According to LDA, tetragonal ordered In0.25Ga0.25Al0.5Sb (space group I-42m, tetragonal) has a volume of 29 Å³/atom. At the PBE level, Pd substituting for Cu in θ-Al2Cu (space group I4/mcm, tetragonal) (substituted fraction x = 1/8) shows a near-Fermi-level density of states (DOS, window half-width ≈ 0.4 eV) of 0.356 states/eV per atom.